DFT results

According to rev-vdW-DF2, adsorbed Mo(CO)2 on Mo(110) with preadsorbed CO at 8.9 per nm² (periodic surface cell of 1.12 square nanometres) (remark: an adsorbed state may be short-lived) has a shortest bond from adsorbate Mo to surface Mo of 2.53 Å, a shortest bond from adsorbate C to surface Mo of 2.09 Å, a shortest bond from adsorbate O to surface Mo of 2.15 Å, a longest Mo-C bond length within the adsorbate of 2.45 Å, a longest C-O bond length within the adsorbate of 1.28 Å and a Mo-O bond length within the adsorbate of 2.09 Å. According to rev-vdW-DF2, the Mo adatom on Si-terminated tetragonal MoSi2(112) at an initial F coverage of 12.1 nm⁻² (periodic surface cell of 1.24 square nanometres) (remark: the surface itself rearranges; an adsorbed atom has sunk below the surface; may include a further rebuilding of the surface) has a shortest bond from adsorbate Mo to surface Mo of 2.45 Å and a shortest bond from adsorbate Mo to surface Si of 2.51 Å. At the rev-vdW-DF2 level, Mo(OH)(ads) on β-Mo2N(001) (Mo/N-term.) shows a shortest bond from adsorbate Mo to surface Mo of 2.54 Å, a Mo-O bond length within the adsorbate of 1.91 Å and a O-H bond length within the adsorbate of 0.97 Å. At the rev-vdW-DF2 level, MoO(OH) on the Si-terminated (110) surface of Mo3Si shows a shortest bond from adsorbate Mo to surface Mo of 2.40 Å, a shortest bond from adsorbate Mo to surface Si of 2.58 Å, a shortest bond from adsorbate O to surface Si of 1.72 Å, a longest Mo-O bond length within the adsorbate of 2.17 Å and a O-H bond length within the adsorbate of 0.98 Å.